{"compound": "monoclinic SrBiO2(NO3)", "space_group": "Cm, No. 8", "method": "r²SCAN", "formation energy [eV per atom]": -1.50}
{"compound": "PrB2C2", "space_group": "P4/mbm", "method": "r²SCAN", "plasma energy [eV]": 5.1, "root mean square Fermi speed [×10⁶ m/s]": 0.78, "coupling weighted logarithmic mean phonon energy [meV]": 37, "coupling weighted root mean square phonon energy [meV]": 56, "lambda times mean square phonon energy [meV²]": 1300, "phonon energy below which half of lambda lies [meV]": 36}
{"compound": "Mg2HgSe3", "space_group": "Cc", "method": "r²SCAN and r²SCAN+rVV10", "remark": "signs depend on the cell's orientation", "Pockels coefficient (r33) [pm/V]": 8.20, "Pockels coefficient (r21) [pm/V]": 4.76, "Pockels coefficient (r62) [pm/V]": 3.96, "Pockels coefficient (r23) [pm/V]": -3.67, "Pockels coefficient (r11) [pm/V]": -3.42, "Pockels coefficient (r51) [pm/V]": -3.08}
{"compound": "hexagonal perovskite Ba3MgSb2O9", "system": "hole carriers", "method": "r²SCAN + spin-orbit coupling", "Seebeck coefficient at 600 K (doping 1e+18 per cm³) [μV/K]": 759, "Seebeck coefficient at 600 K (doping 1e+19 per cm³) [μV/K]": 561, "Seebeck coefficient at 600 K (doping 1e+20 per cm³) [μV/K]": 366, "Seebeck coefficient at 600 K (doping 1e+21 per cm³) [μV/K]": 191}